Compound & Space group & System & measured & Functional & Remark & Result \\
\hline
Hf2Au2Al3Ga & Fmmm & - & - & PET-MAD-S 1.6 (machine-learned potential) & - & lowest q = 0 optical phonon frequency ν$_{opt}$ (minus sign if imaginary) 65.88 cm⁻¹ \\
LaNiO2 & P4/mmm & +2.4% uniaxial strain along [001] & - & r2SCAN meta-GGA & - & DOS near E$_F$ (about ±0.2 eV) 0.127 states/eV per atom; spin polarisation near the Fermi level 63.39 %; largest single-site spin moment (m$_{max}$) 0.923 μB; energy difference ΔE with respect to the unstrained lattice 5.139 meV atom⁻¹; stress along the uniaxial loading direction (positive for tension) 5.037 GPa \\
Sr$_2$IrPtGa$_4$ & Amm2, #38 & +1.5% isotropic strain within the (001) plane & - & DFT (PBEsol) & - & atomic volume 21.5 Å^3/atom \\
WO3 & P-421m & -2.4% uniaxial strain along [001] & unstrained WO3 (P21/c): electron mass = 0.9 m_e (298 K, approximate value) & DFT (PBEsol) & - & m$_e$* 0.40 m_e \\
TaW$_3$Se$_7$Te & P3m1, #156 & - & - & rVV10 & - & atomic volume 22.3 Å^3/atom \\
TaNbAu8 & P4/m & - & - & DFT (PBEsol) & - & DOS near E$_F$ (about ±0.2 eV) 0.830 states/eV per atom \\
TiTa$_2$Mo & Fm-3m, #225 & - & - & DFT (PBEsol) & - & DOS near E$_F$ (about ±0.4 eV) 1.353 states/eV per atom \\
ordered Ba$_{0.5}$Sr$_{0.5}$RuO$_3$ & P6$_3$/mmc, #194 & - & - & rMS-RPBEl & - & DOS near E$_F$ (about ±0.4 eV) 0.573 states/eV per atom \\
NpAu2Ge2 & I4/mmm & +0.75% uniaxial strain along [100] & - & AM05 & not the ground state & net magnetic moment μ 0.81 μB/atom \\
Fe$_4$Pt$_5$Ni & P4/mmm, #123 & at a pressure of 1.5 GPa & - & DFT (PBEsol) & - & atomic volume 13.2 Å^3/atom \\
ordered In$_{0.6}$Ga$_{0.4}$P$_{0.4}$As$_{0.6}$ & Cm, #8 & - & - & EV93 & - & hole eff. mass (directional harmonic avg.) 0.140 m_e \\
Cs3RbF4 & Im-3m & - & - & DFT (PBEsol) & - & m$_e$* 0.41 m_e \\
YSc2AlC & P4/mmm & - & - & r2SCAN meta-GGA & - & B$_0$ 97 GPa \\
Li$_3$AuI$_4$ & Amm2, #38 & - & - & r2SCAN meta-GGA & - & hole eff. mass (directional harmonic avg.) 0.718 m_e \\
CsVCl$_6$ & F-43m, #216 & - & - & DFT-LDA & doubtful & hole eff. mass (directional harmonic avg.) 1.305 m_e \\
ordered Si$_{0.5}$Ge$_{0.5}$O$_2$ & I-4, #82 & - & - & DFT (PBEsol) & doubtful & hole eff. mass (directional harmonic avg.) 5.448 m_e \\